DFT results

NbCrSi (P-62m)
functional: r2SCAN+rVV10
density of electronic states g(E) within roughly 0.2 eV on either side of the Fermi level: 0.496 states/eV per atom

hexagonal MnZr6Te2 (#189), (10-10)-plane biaxial strain: +3%
functional: DFT (LDA)
density of electronic states g(E) within roughly 0.2 eV on either side of the Fermi level: 0.830 states/eV per atom
spin polarization ratio near the Fermi energy: -11.09 %
max. atomic spin moment ms: 2.008 μB

tetragonal ordered Si0.5Sn0.5 (#119)
functional: LAK
density of electronic states g(E) within roughly 0.2 eV on either side of the Fermi level: 0.368 states/eV per atom
average electron speed at the Fermi level: 12.73 10⁵ m/s

B1 HfN, external pressure of 10 GPa
functional: DFT-r2SCAN
density of electronic states g(E) within roughly 0.2 eV on either side of the Fermi level: 0.285 states/eV per atom
average electron speed at the Fermi level: 11.45 10⁵ m/s

trigonal NiCo2Mo2Si4 (#156), (0001)-plane biaxial strain: +1.5%
functional: DFT-PBE
density of electronic states g(E) within roughly 0.2 eV on either side of the Fermi level: 0.597 states/eV per atom

orthorhombic TiNbHfN3 (#44), cell parameters taken from HfZrTiN3
functional: vdW-DF-C09
density of electronic states g(E) within roughly 0.2 eV on either side of the Fermi level: 0.387 states/eV per atom

rhombohedral Sb
functional: DFT-PBE
remark: doubtful
density of electronic states g(E) within roughly 0.2 eV on either side of the Fermi level: 0.071 states/eV per atom

cubic WBaO3 (#221)
functional: r2SCAN+rVV10
density of electronic states g(E) within roughly 0.2 eV on either side of the Fermi level: 0.333 states/eV per atom